{"formula": "Mg3TeSe2", "sg": "Immm", "case": "+1% biaxial strain in the (010) plane", "xc": "HSE06", "V/N [Å3/atom]": 22.5}
{"formula": "Pt2PdNiSi4", "sg": "Pm, No. 6", "xc": "MACE-MPA-0 (machine-learned potential)", "V/N [Å3/atom]": 14.4}
{"formula": "In4Se5S3", "sg": "Cm", "case": "Cm order with 52% unlike pairs", "xc": "HSE06+D3", "V/N [Å3/atom]": 25.1}
{"formula": "TaFeB2", "sg": "Pnma, No. 62", "xc": "r²SCAN", "V/N [Å3/atom]": 9.5}
{"formula": "RbReO4", "sg": "I41/a, No. 88", "case": "+1% equibiaxial strain in (100)", "xc": "PBEsol", "V/N [Å3/atom]": 18.9}
{"formula": "Au2SnSe2Te", "sg": "Cmc21, No. 36", "case": "at 0.5 GPa", "xc": "PBEsol", "V/N [Å3/atom]": 27.8}
{"formula": "AlGa3Te3Se", "sg": "Cm, No. 8", "xc": "rev-vdW-DF2", "remark": "doubtful: it relaxed to a cell whose proportions differ from the given one's by over 8%", "V/N [Å3/atom]": 29.3}
{"formula": "La4CuAg5", "sg": "Amm2, No. 38", "xc": "PBEsol", "V/N [Å3/atom]": 24.4}